DFT results

Q: What does HISS give for N_O with added H near the a-Al2O3/a-InGaZn4O7 interface (within non-crystalline InGaZn4O7, 2.2 Å from interface no. 1) (remark: one site in one model; a metastable level in HSE06; the passivant doesn't stay bonded at the defect; includes a wider rearrangement of the stack; an unsure charge correction; the same calculation in HSE06 missed its lab check)?
A: The Et − Ev (+4/+3), a-InGaZn4O7 is 1.84 eV.

Q: What does HISS give for C_O defect near the interface between amorphous HfO2 and the amorphous InGaZn4O7 beneath it (within non-crystalline InGaZn4O7, 3.7 Å from interface no. 1) (remark: one site in one model; a metastable level in HSE06; the glass itself may hold the carrier; a nearby site is lower; a lower state of another sort isn't counted; includes a wider rearrangement of the stack; the same calculation in HSE06 missed its lab check)?
A: The Et − Ev (+6/+5), a-InGaZn4O7 is 2.58 eV.